First-principles data

## a-InGaZnO (In:Ga:Zn = 1:4:1), O atom (bonded to 2 In and 1 Ga; 3.02 Å from the defect) at interstitial H (charge +1; as a hydroxyl; nearest metals Ga at 2.5 Å, In at 2.7 Å, Ga at 2.8 Å, In at 3.1 Å and Ga at 3.2 Å)
r2SCAN meta-GGA results
remark: not checked against measurements; a learned potential made the glass; without the cell's charged background, about 0.2 eV higher per unit of positive charge; with the core hole its sign may differ
initial-state contribution to the O 1s binding energy shift from the average over O atoms in the defect-free film: -0.63 eV
change in the atom's initial-state O 1s binding energy on introducing the defect: 0.04 eV

## amorphous TiO2 with 4.1 OH per nm², reaction O-H* + Si(nPr)(OMe)3 → O-Si(nPr)(OMe)2* + MeOH (Si(nPr)(OMe)3 = trimethoxy(propyl)silane), 1.46 nm² cell, gas at 10 Pa
transition-state theory on ωB97M-V//r2SCAN+rVV10 results
remark: r2SCAN+rVV10 missed its lab check on sticking probabilities; one patch of a glass that a learned potential made; the saddle covers only part of the step; the saddle may be that of another motion; with estimated vibrations
log10(net TOF / s⁻¹) at 150 °C, without competing reactions: 3.5
log10(net TOF / s⁻¹) at 250 °C, without competing reactions: 1.9
log10(net TOF / s⁻¹) at 350 °C, without competing reactions: 0.7
log10(net TOF / s⁻¹) at 450 °C, without competing reactions: -0.1

## SiHF₃* → SiHF₂* + F* on the Ni/Si-terminated NiSi(010) surface (lattice parameters b < a < c)
harmonic transition-state theory on RPBE//rev-vdW-DF2 results
remark: the saddle has no imaginary mode on a rigid slab; the reactant is unbound in this method, so this means little
log₁₀ of the forward rate constant k_f (s⁻¹) at 200 °C: 8.6
log₁₀ of the forward rate constant k_f (s⁻¹) at 300 °C: 9.2
log₁₀ of the forward rate constant k_f (s⁻¹) at 400 °C: 9.6

## gaseous Te(NMe2)(OH), name: (dimethylamido)(hydroxo)tellurium
ωB97M-V//ωB97X-D3(BJ) results
tellurium 5p content of the orbital vacated by vertical electron removal: 92 %
oxygen 2p content of the orbital vacated by vertical electron removal: 4 %
rms radius of the orbital vacated by ionization without geometry relaxation: 1.6 angstrom

## the gas-phase dissociative ionization e⁻ + AsH2Et → AsH2 + C2H5⁺ + 2 e⁻
B2GP-PLYP-D3(BJ)//ωB97X-D3(BJ) results
remark: not checked against measurements
0 K thermochemical limit for the reaction: 10.60 eV

## SnF₄(001), reaction Sn* + 4 F* + 3 CH4(g) → Sn vacancy + SnF(CH3)3(g) + 3 HF(g) at a top Sn atom (originally bonded to 6 F), 1.65 nm² cell
r2SCAN+rVV10 results
remark: this method missed its lab check on which materials etch
energy of the overall reaction per atom removed: 6.72 eV

## gas-phase reaction CH3OH → HCHO + H2
rev-vdW-DF2//PBE0-D3(BJ) results
remark: the same calculation in ωB97M-V missed its lab check on main-group barriers
activation enthalpy at 298 K (one step): 337.1 kJ/mol

## α-cristobalite SiO₂(101) with a single-silanol density of 4.9 nm⁻², band of the O-H stretch of weakly hydrogen-bonded OH bonded to Si (the higher in wavenumber of 2 such; one mode per cell) at the reacting site before the step Hf-O-H* + HfCl4 → Hf-O-HfCl3* + HCl (earlier: HfCl4 binds at O-H and loses Cl as HCl, then H2O replaces the grafted group's Cl with OH, releasing HCl (three times)), 1.6 nm² cell
rev-vdW-DF2 results
d_avg of the bonds involved in the stretching mode: 0.977 angstrom